Calculated properties

1. rhombohedral BaCdO2 in R-3m, No. 166: DFT (PBEsol) lowest optical phonon at the zone centre (negative if imaginary) 73.40 cm⁻¹, mean electronic relative permittivity 5.306, long-wavelength refractive index (mean over directions) 2.303, birefringence (extraordinary less ordinary index) -0.099